First-principles data

compound & space group & system & method & mean distance to the nearest neighbour [Å] & mean distance from the Sn site to its 8 nearest neighbours [Å] \\
\hline
TiOs₂Sn & Fm3̄m, cubic & on the lattice of TiOs2Ge & r2SCAN meta-GGA & 2.635 & 2.635 \\